Computed values

amorphous mixed oxide of indium, gallium and zinc in the atomic proportions 1:3:6, Zn atom (bonded to 5 O; 2.66 Å from the defect) at interstitial H (charge +1; as a hydroxyl; nearest metals Zn at 2.5 Å, Zn at 2.7 Å, In at 2.7 Å, Zn at 2.7 Å and Ga at 2.8 Å) by DFT (r2SCAN) (remark: such values missed their lab check; a learned potential made the glass; includes a lasting rearrangement of the glass) → zinc-67 quadrupolar coupling C_Q -26.0 MHz, electric field gradient asymmetry parameter 0.40